Simulation summary

Formula  Space group  System  Method  Surface energy per unit area [J/m²]
ScNiRu  Imma  (0 1 3) facet, spin polarisation off  DFT-r2SCAN  2.19
n = 2 Ruddlesden–Popper Sr3Ti2O7  -  (0 0 1) facet  r2SCAN+U  0.74
Ti2MnOs  Fm-3m  (3 3 1) facet  DFT-r2SCAN  2.43
Mg14AlSb  P-6m2  (10-11) facet  DFT-r2SCAN  0.66
La4Sb3O4  Amm2  (101) surface, another cut  r2SCAN+rVV10  0.80
Ti6Ga2N  P4/mmm  (1 0 0) facet  DFT-r2SCAN  1.81
Gd3CuO6  P-1  (0 1 2) facet  r2SCAN+U  1.16
La2Ni2Ir  Immm  (1 1 2) facet, spin polarisation off  r2SCAN+rVV10  1.37